Calculated properties

Crystal	System	Theory	Remark	Outward z-displacement of Cu at time 108.06 fs [Å]	Outward z-displacement of Cu at time 135.06 fs [Å]	Outward z-displacement of Cu at time 162.06 fs [Å]
O/Cu(111) at a coverage of 9.1 atoms/nm²	recoil ejection of Cu from the surface, Cu launched straight out along the surface normal, E_recoil = 7.825 eV, 6×Cu-Cu + 2×Cu-O bonds, 0.75 Å under the highest atom, A = 0.66 nm², T = 0 K, one run	r²SCAN molecular dynamics	may be off, as the trajectory didn't conserve energy well	3.52	4.04	4.52